Simulation summary

NiTaO$_4$ (No. 3) by DFT-r2SCAN => largest atomic magnetic moment 1.60 μ_B, magnetisation μ$_{0M}$ 0.00 T, ferromagnetic stabilization energy relative to the lowest competing magnetic order -3 meV per magnetic atom
Cu$_3$ZnS$_8$ (No. 148) by r2SCAN+rVV10 => theoretical band gap 0.00 eV